Simulation summary

## the reaction MoCp2Cl2* + Zn* → MoCp2Cl* + ZnCl* on Mo(110)
optB88-vdW//rev-vdW-DF2 results
remark: the same calculation in rev-vdW-DF2 missed its lab check; the path may rise further; the barrier may be far too high, as the path may not begin at the reactant's lowest pose; only an estimate, as no saddle converged
ΔE‡ from the separately adsorbed reactants: 2.38 eV